Calculated properties

B2PAs (Pmc21) (+2.4% biaxial strain in the (001) plane, other dimensions held) was studied in r2SCAN-L, where its calculated minimum direct band gap equals 1.203 eV.
Within MN12-SX, α-BrHfN is found to have a calculated minimum direct band gap of 3.413 eV.
Within HSE06 hybrid DFT, La3CuSnSe7 (P63) is found to have a calculated minimum direct band gap of 2.307 eV.
Mg2SiO4 (Fd-3m) (-1.5% uniaxial strain along [111]) was studied in DFT-LDA, where its calculated minimum direct band gap equals 5.373 eV. When unstrained Mg2SiO4 (forsterite, Pnma) is measured, the band gap is 8.4 eV (single crystal).
As2BaMg2O8 (R-3) (under an applied pressure of 6 GPa) was studied in r2SCAN meta-GGA, where its calculated minimum direct band gap equals 4.589 eV.
SrCaZr2O6 (Imm2) was studied in HSE06 hybrid DFT, where its calculated minimum direct band gap equals 5.374 eV.
cubic Na3Sb was studied in HSE06 hybrid DFT, where its calculated minimum direct band gap equals 1.088 eV. When Na3Sb (hexagonal, P63/mmc) is measured, the band gap is 1.1 eV (n-type photocathode).
GeI6TlY (P312) was studied in GW (G0W0@HSE06), where its calculated minimum direct band gap equals 4.322 eV.
O3PtSr (P6_3mc) was studied in HSE06 hybrid DFT, where its calculated minimum direct band gap equals 3.901 eV.
spinel Ge3N4 was studied in DFT (PBEsol), where its calculated minimum direct band gap equals 2.138 eV.
Cl4SSc4Se3 (Fmm2) (under biaxial strain of +2% in the (001) plane) was studied in rVV10, where its calculated minimum direct band gap equals 1.614 eV.
Al2BrClS2 (Cm) (under biaxial strain of -1.2% in the (010) plane) was studied in HISS, where its calculated minimum direct band gap equals 5.030 eV.